At the rVV10 level, S3Se2TeZr3 (P3m1) (-1.6% (0001) biaxial strain) shows a lowest optical phonon at the zone centre (negative if imaginary) of 22.01 cm⁻¹. According to WC, BaMnP2Rh (I-4m2) has a density of states within about 0.2 eV of the Fermi level of 0.529 states/eV per atom. According to BLYP+D3(BJ), BGa4P5 (I-4m2) has a volume of 18.7 Å³ per atom. According to HISS, YSc2InN (P4/mmm) has a computed band gap of 0.00 eV. At the GGA-PBEsol level, YAgS2 (P3m1) shows a bulk modulus of 73 GPa. At the r²SCAN level, Gd3O12Sc3Te (R3) shows a computed band gap of 3.71 eV. According to rVV10, InGaS3 (Cmc21) (-2% uniaxial strain along [100]) has a lowest optical phonon at the zone centre (negative if imaginary) of 38.98 cm⁻¹. According to HSE06, As2BiH3Sr3Zn3 (R3) (5 GPa) has a change in volume of -8.738 %.